Simulation summary

bare TiN (100) substrate, surface N atom (bonded to 5 Ti, and to C of the adsorbate; 0.1 Å below the adsorbate-free surface's top heavy atom) beside intact adsorbed CF, coverage 0.86 per nm² by r2SCAN on r2SCAN+rVV10 geometries (remark: at best metastable, as a reacted form is lower) → N Bader charge (ground state) -1.69 e, N Bader charge (core-hole state, incl. hole charge) -1.44 e
dried non-crystalline SiO₂ with strained, surface-exposed Si and free OH at an areal density of 1.4 nm⁻², N atom (bonded to H, C and Si, and to Si of the surface) of intact adsorbed SiH2(NHtBu)2, coverage 0.69 per nm² by r2SCAN on r2SCAN+rVV10 geometries (remark: one small patch, and a learned potential made the glass; the surface is metastable, as it has a lower form) → N Bader charge (ground state) -1.60 e, N Bader charge (core-hole state, incl. hole charge) -1.45 e, number of electrons gained by the adsorbate on core-hole formation from Bader analysis, which overestimates the charge transfer 0.15
bare GaN (101̄0) substrate, surface N atom (bonded to 3 Ga, and to Al of the adsorbate; 0.1 Å above the adsorbate-free surface's top heavy atom; one of 2 alike) beside reacted AlEt3 (split into C2H5Al (on Ga and N) and 2 × C2H5 (on Ga)), coverage 1.01 per nm² by r2SCAN on r2SCAN+rVV10 geometries (remark: other products may be lower) → N Bader charge (ground state) -1.83 e, N Bader charge (core-hole state, incl. hole charge) -1.47 e, range of initial-state N 1s core-level shifts among like atoms (max − min) 0.09 eV
β-trisilicon tetranitride, Ir interstitial (Irᵢ), charge +3, atom: N with 3 Si at 1.78 to 1.82 Å and 1 Ir at 2.27 Å, 2.3 Å from the defect by DFT (r2SCAN) → net Bader charge on N in the ground state -2.10 e, Δq_Bader(N) relative to the pristine bulk 0.21 e
hydroxylated α-Al₂O₃(0001) surface with 15.3 bridging OH groups per nm², N atom (in a molecule with no bond to the surface; bonded to 2 C and Si; accepting an H bond from O; one of 3 alike) of intact adsorbed SiH(NMe2)3, coverage 0.73 per nm² by r2SCAN on r2SCAN+rVV10 geometries → N Bader charge (ground state) -1.52 e, N Bader charge (core-hole state, incl. hole charge) -1.32 e, number of electrons gained by the adsorbate on core-hole formation from Bader analysis, which overestimates the charge transfer 0.08, range of initial-state N 1s core-level shifts among like atoms (max − min) 0.09 eV
wurtzite aluminium nitride (space group P6₃mc), complex of a Sc dopant on an Al site and a Ti dopant on an Al site (Sc_Al–Ti_Al), charge +1 by DFT (r2SCAN) → net Bader charge of one nitrogen atom located 1.2 Å from the centre of the defect -1.98 e, net Bader charge of one nitrogen atom located 2.0 Å from the centre of the defect -2.15 e, ⟨q_Bader⟩ over 2 N atoms at 2.6 Å from the defect centre -2.24 e, ⟨q_Bader⟩ over 2 Al atoms at 2.7 Å from the defect centre 2.40 e, net Bader charge of one aluminum atom located 2.8 Å from the centre of the defect 2.40 e, ⟨q_Bader⟩ over 2 N atoms at 3.0 Å from the defect centre -2.12 e